* rhombohedral KHgF3 (R3c, rhombohedral): r2SCAN density 5.66 g/cm³, energy above competing phases 14 meV/atom, cohesive energy 2.95 eV/atom
* rhombohedral Ni2Mn3Ti3O12 (R3, rhombohedral): r2SCAN+U volume 10.3 Å³/atom